Computed values

Q: What does PBEsol give for orthorhombic Mn-Fe-Co compound MnFe₂Co (space group Pmm2)?
A: The bulk modulus is 220 GPa.

Task: estimate the rVV10 result for carbon-site germanium in rhombohedral Br₂CY₂ (space group R3̄m) (1 out of 7).
Answer: substitution energy 0.28 eV

Q: What does PBEsol give for the (1 0 0) surface of tetragonal calcium manganese ruthenium silicide (CaMnRuSi₂) (space group I4̄m2) (6.0 Å slab)?
A: The work function is 4.14 eV.

Q: What does PBEsol give for monoclinic La-Pd-Rh compound La₄Pd₃Rh (space group Cm)?
A: The density of states within about 0.4 eV of the Fermi level is 0.677 states/eV per atom, the shear modulus (Hill average) is 20.33 GPa, the Young's modulus (Hill average) is 56.05 GPa, the highest zone-centre vibration of the computed cell is 133.7 cm⁻¹, the energy of mixing from LaRh and LaPd in the Cmcm structure is -10.40 meV/atom and the Poisson's ratio (Hill average) is 0.378.

Q: What does BEEF-vdW give for orthorhombic Ru-Pt-Cu-Al compound RuPt₃Cu₂Al₂ (space group Fmmm)?
A: The volume is 14.0 Å³/atom.

Q: What does r2SCAN+D3(BJ) give for a 2D sheet of monoclinic I₃NbTe (space group P2/c) (1-layer slab)?
A: The electron affinity is 4.53 eV.

Q: What does r2SCAN+D3(BJ)-ATM give for a neutral Sn vacancy (site 1 of 3) in AuCu2Sn3 (space group P-3m1) (36-atom cell, from the pure elements)?
A: The formation energy is 1.73 eV.

Q: What does r2SCAN+rVV10 give for a neutral Si vacancy (site 3 of 3) in SiO2 (space group P1) (48-atom cell)?
A: The theoretical widest gap near the Fermi level is 4.604 eV and the theoretical gap between filled and empty levels is 4.604 eV.
Experimentally, undoped SiO2 (amorphous, fused silica) has a band gap of 8.9 eV.

Task: estimate the r2SCAN result for Ga substituting for Sn in Mg3RuPd2Sn3 (space group P-62m) (1 in 9).
Answer: density of states within about 0.4 eV of the Fermi level 0.389 states/eV per atom

Q: What does HSEsol give for rhombohedral Cd₃MgSeTe₃ (space group R3m)?
A: The theoretical widest gap near the Fermi level is 1.501 eV and the theoretical gap between filled and empty levels is 1.501 eV.

Q: What does r2SCAN give for the (1 1 0) surface of tetragonal Ir-Co compound Ir₂Co₃ (space group I4/mmm) (3.7 Å slab)?
A: The theoretical band gap is 0.00 eV.

Q: What does r2SCAN+rVV10 give for orthorhombic V-Mn-Ir compound V₃MnIr₄ (space group Cmmm) (remark: doubtful)?
A: The density of states within about 0.4 eV of the Fermi level is 0.705 states/eV per atom, the spin polarisation near the Fermi level is -23.06 % and the largest spin moment on one atom is 3.328 μB.